With WC, we obtain for scheelite-type CaMoO4 (applied [110]–[001] shear of +4.5%) an E(ε) − E(0) of 2.830 meV/atom and a shear stress component of 1.581 GPa.
With MACE-MPA-0 (machine-learned potential), we obtain for TaNbRuCo3 in No. 160 ((11-20)-plane biaxial strain: +1.6%) an E(ε) − E(0) of 6.655 meV/atom and a ⟨σ∥⟩ (tension positive) of 4.778 GPa.